DFT-r2SCAN gives BaF2 in #225 (cubic fluorite, shear plane (111), shear direction [11-2], all other σ_ij = 0) (remark: past the first instability in r2SCAN) a lowest phonon frequency (over a small supercell's wavevectors without the translations, negative if imaginary, at 28% shear strain) of -0.88 THz, a lowest phonon frequency (over a small supercell's wavevectors without the translations, negative if imaginary, at 31.5% shear strain) of -2.38 THz and a lowest phonon frequency (over a small supercell's wavevectors without the translations, negative if imaginary, at 35% shear strain) of -3.51 THz.
r2SCAN with half a core hole predicts that the O atom (of those within 4 Å) whose 1s level changes most at an O vacancy (charge +2) in amorphous In-Ga-Zn oxide (In:Ga:Zn = 2:1:2) (remark: such values missed their lab check; a learned potential made the glass; some sites include a lasting rearrangement of the glass) has an onset of the O K-edge absorption (where the cross-section reaches 0.25 Mb, with 1 eV broadening, calibrated to ZnO's measured peak, mean over the 3 sites where it's bonded to 2 In and 2 Zn) of 531.22 eV, an onset of the O K-edge absorption (where the cross-section reaches 0.25 Mb, with 1 eV broadening, calibrated to ZnO's measured peak, mean over the 3 sites where it's bonded to 3 In and 1 Zn) of 531.50 eV, an onset of the O K-edge absorption (where the cross-section reaches 0.25 Mb, with 1 eV broadening, calibrated to ZnO's measured peak, mean over the 4 sites where it's bonded to 1 In, 1 Ga and 1 Zn) of 531.47 eV, a centroid of the O K-edge absorption (over 528 to 548 eV, with 1 eV broadening, calibrated to ZnO's measured peak, mean over 31 sites) of 538.62 eV, a centroid of the O K-edge absorption (over 528 to 548 eV, with 1 eV broadening, calibrated to ZnO's measured peak, lowest of 31 sites) of 538.17 eV and a centroid of the O K-edge absorption (over 528 to 548 eV, with 1 eV broadening, calibrated to ZnO's measured peak, highest of 31 sites) of 539.30 eV.
r2SCAN on HSE06 geometries gives the (Mg_Hf–Ti_Hf) defect complex in monoclinic HfO2 (charge -1, spin 1/2, about C1 symmetry, nucleus: O with 2 Hf at 2.01 to 2.02 Å and 1 Mg at 2.09 Å, 2.7 Å from the atom with the most spin) (remark: this charge is never the stable one; in a test radical the isotropic part was over 25% off the all-electron value) an isotropic ¹⁷O hyperfine coupling a of -12.3 MHz and an axial ¹⁷O hyperfine coupling b (A∥ = a + 2b) of -11.9 MHz.
DFT-r2SCAN predicts that an O atom (bonded to 2 Ga and 1 Zn; 3.27 Å from the defect) at an O vacancy (charge +2; the missing O was bonded to 3 Ga; nearest metals Ga at 2.2 Å, Ga at 2.4 Å, Ga at 2.5 Å, Ga at 2.5 Å and Ga at 2.8 Å) in amorphous gallium zinc oxide with an atomic Ga:Zn ratio of 5:1 (remark: such values missed their lab check; a learned potential made the glass; includes a lasting rearrangement of the glass) has a quadrupole coupling C_Q of ¹⁷O of 5.84 MHz and a field-gradient asymmetry η of 0.24.
r2SCAN on HSE06 geometries predicts that the (Ti_Si–C_i) defect complex in 4H-SiC (4H polytype, charge +1, spin 1/2, on the quasi-cubic site of Si, about Cs symmetry, nucleus: C with 4 Si at 1.87 to 1.89 Å, 3.05 Å from the atom with the most spin, mean of 2 alike) (remark: this charge is never the stable one; in a test radical the isotropic part was over 25% off the all-electron value) has an isotropic ¹³C hyperfine coupling a of 11.8 MHz and an axial ¹³C hyperfine coupling b (A∥ = a + 2b) of 2.02 MHz.
r2SCAN+rVV10 predicts that the reaction Si-H* + GeBr4 → Si-GeBr3* + HBr (ligand exchange on a hydrogen-ended surface) on Si(100)-(2×1) with a monolayer of hydrogen (one H on every dimerized Si) (in-plane supercell area of 1.18 nm²) (remark: not checked against measurements) has an activation barrier (from the adsorbed state) of 1.58 eV, a transition-state energy (relative to the separated reactants) of 1.19 eV, a reverse barrier (from the adsorbed products) of 1.56 eV and an overall barrier (largest rise from any state to a later one, desorption included) of 1.58 eV.
HSE06 ΔSCF on r2SCAN+rVV10 geometries predicts that a C atom (bonded to H, 2 C and Mg; one of 3 alike) of intact adsorbed MgCp2 on hydroxylated α-Al2O3(0001), with 15.3 bridging OH per nm² (coverage 0.73 per nm²) (remark: its lab check passed, but had no case like this; partly dissociated, with a bond stretched by over 18%) has a core-level C 1s binding energy (from the vacuum level of the adsorbate-free surface, calibrated to one measured line) of 286.80 eV.
HISS gives a Si-site vacancy with 2 H atoms added, near the interface of SiO2 on (001) Si0.75Ge0.25 strained to Si (0.9 Å from interface 1 on the Si0.75Ge0.25 side) (remark: one site in one model; shallow levels aren't counted; includes a wider rearrangement of the stack) a stable charge across the gap of Si0.75Ge0.25 of 0.00 e.
HSE06-D3(BJ)//r2SCAN+rVV10 with a ωB97M-V cluster correction gives the etch step (*CH2)SiF(CH3)2 + HF(g) + H2O(g) → *CH3 + H2O(g) + SiF2(CH3)2(g) (HF breaking the last Si-C back bond, with H2O as the proton's relay) on α-cristobalite SiO2(101) with 4.9 single silanols per nm² (1.63 nm² cell) (remark: not checked against measurements) a co-adsorption energy of both molecules before reaction (negative if bound) of -1.21 eV, a reaction energy (from the separated reactants to the separated products) of -1.03 eV, a reaction energy (from the separated reactants to the adsorbed products, before desorption) of -2.10 eV and a desorption energy of both gaseous products of 1.07 eV.
DFT-r2SCAN gives Mn replacing Si at the coincidence-lattice interface between Ru(0001) and Si-terminated CoSi2(111) (solute coverage 1 atom per 0.86 nm², 7:13 coincidence cell, 5.2° rotation, Ru strained 2% and 2%) (remark: not checked against measurements; an idealized interface, with no sites tried inside the Ru) a segregation energy from a substitutional site in bulk CoSi2 (negative if bound) (most stable site) of -0.30 eV.
PBEsol ΔSCF on r2SCAN+rVV10 geometries gives a surface Mg atom (bonded to 5 O, and to F of the adsorbate; 0.1 Å above the adsorbate-free surface's top heavy atom; one of 2 alike) beside intact adsorbed ClF3 on bare (100) face of MgO (at a coverage of 0.71/nm²) (remark: its lab check passed, but had no case like this; its calibration, in a metal, may not carry over; at best metastable, as a reacted form is lower) a core-level Mg 2p3/2 binding energy (from the vacuum level of the adsorbate-free surface, calibrated to one measured line) of 53.68 eV.
DFT-r2SCAN predicts that the near-interface V_Ga-2H complex at Al2SiO5 on GaN(0001) (3.5 Å into the GaN from its (0001) gallium-face interface with Al2SiO5 (interface 1)) (remark: one site in one model; a metastable level in HSE06; includes a wider rearrangement of the stack; an unsure charge correction; a broken-symmetry spin state; the same calculation in HSE06 missed its lab check) has a transition level above valence band of GaN (+2/+1) of 0.74 eV.
RPBE//r2SCAN+rVV10 predicts that the etch step (*N)SiF3 + H2S(g) → *NH + SiF3(SH)(g) (H2S breaking the last Si-N back bond; once the site has reacted with 2 HF; the site also has a dative bond) on (0001)-oriented β-Si3N4 covered by NH2 and NH species at respective areal densities of 6.0 and 6.0 per nm² (simulation cell of 1.50 nm²) (remark: not checked against measurements; the reference surface relaxed to a lower form) has an adsorption energy before reaction (negative if bound) of 0.03 eV.
ωB97X-D3(BJ) gives the reactant complex of the gas-phase protolysis TiCl4 + CH3CH2OH → Ti(CH3CH2O)Cl3 + HCl (singlet) a H-Cl distance (bond that the reaction forms) of 2.58 Å and a H-Cl Mayer bond order (bond that the reaction forms) of 0.02.
harmonic transition-state theory on optB88-vdW//rev-vdW-DF2 predicts that the reaction Ir(EtCp)(chd)* → Ir(cyclo[C(CHCH3)CHCHCHCH])(chd)* + H* on Ir(211) precovered with 7.7 NH per nm² (1.82 nm² cell, chd: 1,3-cyclohexadiene) (remark: the same calculation in rev-vdW-DF2 missed its lab check on clean surfaces' barriers; an adsorbate's ring lies on the surface, and has nearly left its metal; may be too fast, as any rise to the separated fragments isn't counted) has a log10 of the forward rate constant in s⁻¹ (200 °C) of 3.4, a log10 of the forward rate constant in s⁻¹ (300 °C) of 5.1 and a log10 of the forward rate constant in s⁻¹ (400 °C) of 6.3.
DFT-PBEsol predicts that Al diffusion along the Σ13 (431)[-111] symmetric tilt grain boundary in fcc Cu (remark: the same calculation in r2SCAN missed its lab check; may depend on the cell's width) has an activation energy in the easiest direction minus the bulk's of -0.45 eV and an activation energy in the easiest direction minus the bulk's, plus the segregation energy of -0.69 eV.